First-principles data

ordered Sc0.6Al0.4N (space group Immm) by GGA-PBEsol → formation energy -1.68 eV/atom
hafnium silicon telluride (space group P4/nmm), Br_Te center, sublattice concentration 1/8 by rev-vdW-DF2 (remark: doubtful: it includes the strain energy of another functional's geometry) → substitution energy -0.56 eV
VMoSTe3 (space group P3m1) by rVV10 → density of states within about 0.4 eV of the Fermi level 0.353 states/eV per atom, spin polarisation near the Fermi level -16.02 %, largest spin moment on one atom 0.879 μB
SnGeSb4Te8 (space group Cm) by PBE+D3(BJ) → formation energy -0.14 eV/atom